Computed values

(101)-oriented alpha-cristobalite SiO2 with 4.9 Q3 Si-OH surface sites per nm², band of the Hf-O stretch of OH bonded to Hf (mixed with the motion of the slab's own bonds; Hf-O stretch of O bonded to Hf and Si; 2 modes per cell) at the reacting site after the step O-Hf(C5H5)2Cl* + H2O → O-Hf(C5H5)2(OH)* + HCl (earlier: HfCp2Cl2 binds at O-H and loses Cl as HCl), 1.6 nm² cell | DFT-PBEsol (remark: not checked against measurements; another conformer than in r2SCAN+rVV10; the product may have lower forms; less sure, as it couples to atoms that were held) | infrared intensity (per cell, field normal to the surface) 5.6 km/mol